r2SCAN predicts that a C_i^0 center in 4H-silicon carbide (simulation box of 72 atoms) has a M_tot per cell of 2 μ_B and a maximum atom-resolved spin moment of 0.241 μ_B.
PBE gives a Pb_In center (site 3 of 3) in BiIn3O6 (space group R3, rhombohedral) (1 of 9 replaced) a M_tot per cell of 0.992 μ_B and a maximum atom-resolved spin moment of 0.192 μ_B.